Simulation summary

tetragonal Ga2 I3 Na1 [I4/mmm, #139]; r2SCAN+rVV10; density-of-states mass of conduction electrons 1.0 m0; 300 K effective density of conduction-band states N_C 2.5e+19 cm⁻³; splitting between the lowest and second-lowest conduction bands 0.17 eV; hole effective mass 0.36 m0; m*_DOS,h 1.4 m0; effective density of states at the valence band edge at 300 K 4e+19 cm⁻³